Calculated properties

NiZn2Si [I-4m2], on the lattice of NiCu2Si by PBEsol => calculated energy band gap 0.00 eV
tetragonal rutile tin dioxide, under biaxial strain of +1.2% in the (110) plane by HSE06 => calculated energy band gap 2.54 eV [experiment: SnO2 (P42/mnm): band gap 3.5 eV (n-type electrode)]
NaLiSe [F4̄3m] by PBEsol => calculated energy band gap 2.50 eV
Pd₃Au₂Sn [P2/m] by MACE-MPA-0 (machine-learned potential) => maximum zone-centre vibrational frequency of the computational cell 166.2 1/cm